GaP (gallium phosphide), Gd$_{\mathrm{Ga}}$ center / DFT-r2SCAN (remark: this charge state isn't settled) / nearest-neighbor Gd-P distance (charge state 0) 2.61 Å / Δr(Gd) from the lattice site, q = 0 0.33 Å